Calculated properties

Calculations on Cu6SnSb (copper tin antimonide) (P-6m2) with r²SCAN yield a density of 9.04 g/cm³, an energy above competing phases of 66 meV/atom, a cohesive energy of 3.59 eV/atom and a states at Fermi level of 0.25 per eV per atom. With r2SCAN+rVV10, we obtain for O6 Te2 Ti1 (P2_1) a density of 5.28 g/cm³, an energy above competing phases of 28 meV/atom and a cohesive energy of 4.87 eV/atom. With r2SCAN+D4, we obtain for Ti (R-3m) a density of 4.60 g/cm³, an energy above competing phases of 63 meV/atom and a states at Fermi level of 1.18 per eV per atom. When Ti (α, hexagonal close-packed, P63/mmc) is measured, the density is 4.51 g/cm³ (298 K). Calculations on pyrochlore Y2Mn2O7 with r2SCAN+U yield a density of 5.45 g/cm³ and an energy above competing phases of -53 meV/atom.